Formula  Space group  Case  Functional  Remark  Result
monoclinic Cu₂UP₂O₁₀  No. 12  point defect N(O) (site 4 of 4), on 1 of 20 sublattice sites  DFT (PBEsol)  -  length of lattice vector a 14.15 Å; unit-cell edge length b 5.785 Å; c 5.041 Å; average distance from the dopant atom to the nearest neighboring atom 1.603 Å; lattice volume change on a per-atom basis 0.456 %
tetragonal Nb₅Se₄  No. 87  point defect Rh(Nb) (12-fold site), on 1 of 15 sublattice sites  DFT (PBEsol)  -  average DOS within approximately ±0.4 eV of the Fermi level 0.554 states/eV per atom
K2HSBr  P21/m  (010) surface, 14.4 Å film  DFT (r2SCAN)  -  calculated lowest direct band-gap energy E_dir 3.711 eV
rhombohedral ordered Hf₀.₅Ti₀.₅N  No. 166  (112̄0) surface plane, film thickness 7.7 Å  optB88-vdW  doubtful: it includes the strain energy of another functional's geometry  γ_surf 3.09 J m⁻²
rhombohedral Al₄CdP₄Se  No. 160  point defect V(P)⁰ (site 2 of 4), 40-atom supercell  HISS  -  calculated occupied-unoccupied gap 0.000 eV
SnHf₃Se₆Te₂  -  point defect As(Te) (next to 3 Hf) in a sheet, on 1 of 6 sublattice sites  HISS  doubtful  work function Φ 6.20 eV
tetragonal Ag₈P  No. 139  -  DFT (PBEsol)  -  average DOS within approximately ±0.4 eV of the Fermi level 0.297 states/eV per atom
Ga₂NP  -  (110) surface slab, thickness ≈ 9 Å, indices referred to the ordered cell, As substituted for the outermost P  DFT (r2SCAN)  -  calculated lowest direct band-gap energy E_dir 1.889 eV
monoclinic VSiO₃  No. 15  -  HSE03  not the ground state  calculated band-gap energy 2.11 eV
rhombohedral magnesium telluride  No. 160  point defect P(Te) (site 3 of 3), on 1 of 12 sublattice sites  DFT (r2SCAN)  -  length of lattice vector a 4.520 Å; c 33.56 Å; mean distance between the dopant and its 4 nearest neighbours 2.539 Å; lattice volume change on a per-atom basis -2.412 %
scheelite hafnium germanate  -  point defect Ti(Hf), on 1 of 4 sublattice sites  SevenNet-l3i5 (machine-learned potential)  -  substitutional energy 2.54 eV
tetragonal ZnAuMg₂Ba  No. 107  -  MS1  doubtful: it includes the strain energy of another functional's geometry  heat of formation -0.41 eV/atom
orthorhombic AlGa₂Mn₃  No. 65  (100) surface plane, film thickness 7.6 Å  DFT (PBEsol)  doubtful  average DOS within approximately ±0.2 eV of the Fermi level 0.708 states/eV per atom; spin polarisation in the vicinity of the Fermi level 4.66 %
hexagonal InZnCa  No. 189  -  DFT (PBEsol)  -  wavenumber of the lowest-lying optical phonon at the Brillouin zone centre (negative if imaginary) 57.34 cm^-1
trigonal PtIr₂  No. 164  (0001) surface plane, film thickness 20.0 Å  rev-vdW-DF2  doubtful: it includes the strain energy of another functional's geometry  γ_surf 2.93 J m⁻²
orthorhombic ScY₃O₆  No. 36  point defect V(Sc)⁰, 40-atom supercell  TM  -  total magnetization of the cell 3.001 Bohr magnetons; highest spin moment of any atom 0.589 Bohr magnetons
orthorhombic BiAl₂SbO₈  No. 65  -  DFT (PBEsol)  without LO-TO splitting  ω_max(Γ) 756 cm^-1
trigonal ScYSe₂  No. 164  point defect V(Se)⁰, 36-atom supercell  optB88-vdW  -  average DOS within approximately ±0.4 eV of the Fermi level 0.704 states/eV per atom
monoclinic Ga₄CaO₇  No. 15  point defect Mo(Ga) (site 2 of 2), on 1 of 16 sublattice sites  r2SCAN+rVV10  doubtful: it includes the strain energy of another functional's geometry  substitutional energy 3.28 eV
tetragonal Co₂ZrY  No. 123  (110) surface plane, film thickness 9.0 Å  r2SCAN-L  -  average DOS within approximately ±0.2 eV of the Fermi level 0.842 states/eV per atom
triclinic Zr₃PTe₁₄  No. 1  long dopant–dopant distance  r2SCAN+rVV10  -  calculated occupied-unoccupied gap 0.000 eV
triclinic Sn₄Rh₂LaCa  No. 2  -  DFT (r2SCAN)  -  heat of formation -0.76 eV/atom
HfTiAsP  P-3m1  Ge substituting for As, 1 in 8  DFT (r2SCAN)  -  length of lattice vector a 3.640 Å; c 12.23 Å; mean distance between the dopant and its 6 nearest neighbours 2.696 Å; lattice volume change on a per-atom basis 0.133 %
V5Pd7  C2/m  (100) surface, 12.2 Å film  hybrid DFT (HSE06)  -  work function Φ 4.36 eV